Simulation summary

gaseous SeH(OSiMe3), name: hydrido(trimethylsiloxo)selenium; binary-encounter-Bethe (BEB) theory on G0W0 levels//ωB97X-D3(BJ) (remark: not checked against measurements); energy of the electron-impact ionisation cross-section maximum 70 eV
gaseous TeO(OH)2, name: dihydroxooxotellurium; binary-encounter-Bethe (BEB) theory on G0W0 levels//ωB97X-D3(BJ) (remark: not checked against measurements); energy of the electron-impact ionisation cross-section maximum 84 eV
gaseous AsMe2(tBu), name: (tert-butyl)dimethylarsine; binary-encounter-Bethe (BEB) theory on G0W0 levels//ωB97X-D3(BJ) (remark: not checked against measurements); energy of the electron-impact ionisation cross-section maximum 68 eV
gaseous SnF4(py), name: tetrafluoro(pyridine)tin; binary-encounter-Bethe (BEB) theory on G0W0 levels//ωB97X-D3(BJ) (remark: not checked against measurements); energy of the electron-impact ionisation cross-section maximum 92 eV
gaseous CF3CH2OCF2CHF2, name: 1,1,2,2-tetrafluoroethyl 2,2,2-trifluoroethyl ether; binary-encounter-Bethe (BEB) theory on G0W0 levels//ωB97X-D3(BJ) (remark: not checked against measurements); energy of the electron-impact ionisation cross-section maximum 112 eV
gaseous S(NMe2)2, name: bis(dimethylamido)sulfur; binary-encounter-Bethe (BEB) theory on G0W0 levels//ωB97X-D3(BJ) (remark: not checked against measurements); energy of the electron-impact ionisation cross-section maximum 72 eV
gaseous Ga(OH)(Me-amd)2, name: bis(N,N'-dimethylacetamidinato)(hydroxo)gallium; binary-encounter-Bethe (BEB) theory on G0W0 levels//ωB97X-D3(BJ) (remark: not checked against measurements); energy of the electron-impact ionisation cross-section maximum 76 eV
gaseous CHF=CF, name: 1,2-difluorovinyl radical; binary-encounter-Bethe (BEB) theory on G0W0 levels//ωB97X-D3(BJ) (remark: not checked against measurements); energy of the electron-impact ionisation cross-section maximum 100 eV